Formula; Space group; System; Functional; Remark; Result
Ta₃TiC₄; R3̄m, #166; (112̄0) surface plane, 7.8 Å film; optPBE-vdW; -; density of states within about 0.2 eV of the Fermi level 0.374 states/eV per atom
Nb4CrFeB4; P4/m; -; DFT (LDA); -; net moment 0.1 μB per atom
Cs₂BaZnCdS₄; Cm, #8; -; DFT-r2SCAN; -; mean electron mass 0.32 electron masses
NaCuCdS₂; P3m1, #156; Al replacing Cd (Al(Cd)), 1 in 9; optPBE-vdW; doubtful; substitution energy -0.2 eV
Nb₂Co₂In; P4/mbm, #127; (100) surface plane, 10.5 Å film; DFT-r2SCAN; -; work function 4.1 eV
InGa₃P₂As₂; Amm2, #38; neutral P vacancy (V(P)) (next to 4 Ga), 32-atom cell, from the pure elements; DFT-PBEsol; -; defect formation energy 3.3 eV
CaPbO3; Pnma; (001) surface, 8.5 Å film; DFT-PBEsol; -; surface energy 1.0 J/m²
CaTi₂O₄; Cmcm, #63; Ba replacing Ca (Ba(Ca)), 25% Ba; AM05; -; density of states within about 0.4 eV of the Fermi level 0.435 states/eV per atom